Simulation summary

According to r²SCAN+rVV10 shifted to the HSE06 gap, Tl<sub>2</sub>SnClF<sub>5</sub> (No. 107) has a direct absorption onset at α = 1 μm⁻¹ of 5.26 eV, a theoretical onset–gap separation (E<sub>onset</sub> − E<sub>gap</sub>) of 0.34 eV, a direct absorption onset at α = 10 μm⁻¹ of 5.51 eV, an α at 589 nm (direct transitions only) of 0.00 per μm and a theoretical maximum power conversion efficiency of a 0.5 μm thick solar cell from direct absorption of 0.0 %.